Simulation summary

A Zn atom (bonded to 4 O; 3.35 Å from the defect) at an O vacancy holding two H (charge +2; as one H on metal and a hydroxyl; the missing O was bonded to 1 In and 2 Ga; nearest metals Ga at 1.7 Å, In at 2.2 Å, Ga at 2.5 Å, Zn at 3.0 Å and Ga at 3.5 Å) in amorphous InGaZnO4 of low density (5.53 g/cm³) was studied in LAK on r2SCAN geometries (remark: such values missed their lab check; a learned potential made the glass), where its C_Q(⁶⁷Zn) equals -11.5 MHz.

Interstitial molybdenum (Moᵢ) in B-Nb₂O₅ was studied in DD-RSH-CAM, where its Mo–O nearest-neighbour bond length for charge +6 equals 1.74 Å, its Mo–O nearest-neighbour bond length for charge +3 equals 2.03 Å, its Mo–O nearest-neighbour bond length for charge +1 equals 2.04 Å and its Mo–O nearest-neighbour bond length for charge 0 equals 2.08 Å.